Task: estimate the DFT-r2SCAN result for tetragonal CsCu$_2$Se$_2$ (space group I4/mmm).
Answer: reflectance (450 nm) 14 %, reflectance (550 nm) 24 %, reflectance (633 nm) 18 % and reflectance (650 nm) 17 %